We ran rev-vdW-DF2 on the band of the O-H stretch of OH bonded to Hf and Zn (one mode per cell) at the reacting site after the step Hf-O-H* + ZnEt2 → Hf-O-ZnEt* + C2H6 (earlier: HfCl4 binds at O-H and loses Cl as HCl, then H2O replaces the grafted group's Cl with OH, releasing HCl (three times)) on hydroxylated (101) face of α-cristobalite SiO2 with 4.9 OH nm⁻² present as single silanols (cell area 1.6 nm²) (remark: the product may have lower forms) and found that its mean length of the stretching bonds is 0.968 Å.